DFT results

According to DFT (r2SCAN), the (100) surface of MnAuSb (F-43m) (top layer half a plane of Au, then MnSb) has a surface formation energy of 0.66 J m⁻².

According to r²SCAN with HSE06 band edges, Ti on Al's site in GaAlF6 (R-3) has a ZPL position for hole capture by a center of charge 0 of 5.61 eV, a reorganization energy for hole capture by the q = 0 defect of 1.55 eV, a mean phonon energy ħω for hole capture at q = 0 of 75 meV, a lower-bound Huang-Rhys factor for capture of a hole by the defect with charge 0 of 20.7, a classical barrier for nonradiative hole capture in charge state 0 of 2.67 eV and a luminescence peak if a centre of charge 0 captures a hole radiatively of 4.06 eV.